Task: estimate the r2SCAN+rVV10 result for the band of the bend of OH bonded to Si (mixed with the Si-O stretch of OH bonded to Si; the 2nd highest in wavenumber of 3 such; one mode per cell) at the reacting site after the step O-H* + SiMe2(NMe2)2 → O-SiMe(NMe2)2* + CH4 on amorphous SiO$_2$ slab bearing 4.1 OH per square nanometer of surface (cell covering 1.5 square nanometres) (remark: one small patch, and a learned potential made the glass; the product may have lower forms).
Answer: contrib. of named motion to band 63 %

Task: estimate the r2SCAN+rVV10 result for the band of the rock of NH2 bonded to Si (mixed with the Si-N stretch of NH2 bonded to Si; motion of the slab's own bonds; the lower in wavenumber of 2 such; one mode per cell) at the reacting site after the step N-H* + N-Hf(NH2)3* → (N)2Hf(NH2)2* + NH3 (earlier: HfCl4 binds at N-H and loses Cl as HCl, then NH3 replaces the grafted group's Cl with NH2, releasing HCl (three times)) on β-Si$_3$N$_4$(0001) with surface densities of 6.0 nm⁻² for NH$_2$ and 6.0 nm⁻² for NH (cell covering 1.5 square nanometres) (remark: the product may have lower forms; less sure, as it couples to atoms that were held).
Answer: contrib. of named motion to band 43 %